Simulation summary

rev-vdW-DF2 predicts that a 2D sheet of scacchite (manganese(II) chloride) (R-3m, No. 166) (1 layer) (remark: not the ground state) has an EA of 4.9 eV.

vdW-DF-C09 gives α-tungsten disilicide a DOS near EF (about ±0.2 eV) of 0.085 states/eV per atom.

PBE gives a 2D sheet of Mo3Nb2VS12 (remark: doubtful) a DOS near EF (about ±0.4 eV) of 0.466 states/eV per atom.

revPBE predicts that Au at the Pt position in Ir3Pt (Pmmn, No. 59) (12.5% Au) has a DOS near EF (about ±0.4 eV) of 1.086 states/eV per atom.

PBEsol gives a 2D sheet of ZnSnI4Br2 a calculated energy band gap of 1.2 eV.

r²SCAN gives a (0001) slab of Au2Ag (about 14 Å thick ({111} on the underlying cubic axes), with Pd for the outermost Au) a DOS near EF (about ±0.2 eV) of 0.422 states/eV per atom.

PBE+D3 predicts that C substituting for N (site 5 of 8) in Si3Ge3N8 (Pm) (12.5% C) has a net spin magnetic moment per cell of 1 Bohr magnetons and a largest atomic spin magnetic moment of 0.838 Bohr magnetons.

PBE gives B substituting for C (site 2 of 2) in Si2CGe (P3m1) (25% B) a DOS near EF (about ±0.4 eV) of 0.165 states/eV per atom.

PBEsol predicts that a (10-10) slab of Ta2NbN3 (about 14 Å thick (on the ordered crystal's own axes), with C for the outermost N) has a DOS near EF (about ±0.2 eV) of 0.324 states/eV per atom.

PET-OMAD-S (machine-learned potential) gives PdPt5Ge3 (Amm2) a formation energy per atom of -0.4 eV atom⁻¹.

LDA (VWN) gives a (1 1 0) slab of zinc-blende gallium phosphide (5.8 Å film) (remark: doubtful: it includes the strain energy of another functional's geometry) a specific surface energy of 1.1 J/m². In experiments on it, the surface energy is 1.9 J/m² (zinc-blende, (110) face).

PBEsol predicts that a (10-10) slab of lutetium fluoride (P-3m1, No. 164) (13.2 Å film) has an EA of 2.0 eV.